With TPSS, we obtain for Ga2AlN2Sb (P3m1) a formation energy of -0.4 eV per atom. With DFT (LDA), we obtain for MnZrO3 (R3c, #161) a formation energy of -2.9 eV per atom. With DFT (PBEsol), we obtain for Na6NI3 (Fm-3m, #225) a formation energy of -0.7 eV per atom. Calculations on ordered W0.75Mo0.25Te2 (Pm, #6) with DFT (LDA) (remark: doubtful: it includes the strain energy of another functional's geometry) yield a formation energy of -0.2 eV per atom. Calculations on Sn2ZrSiGe4 (Cm) (Cm order with 0% unlike pairs) with DFT (r2SCAN) yield a formation energy of 0.1 eV per atom. Calculations on ordered Hf0.75Ti0.25O2 (I-42m, #121) with SevenNet-0 (machine-learned potential) yield a formation energy of -3.4 eV per atom. Calculations on La2PtTiS6 (Fm-3m, #225) with MACE-MPA-0 (machine-learned potential) yield a formation energy of -1.1 eV per atom. With DFT (LDA), we obtain for ordered In0.5Ga0.5AlO3 (R3, #146) a formation energy of -2.7 eV per atom.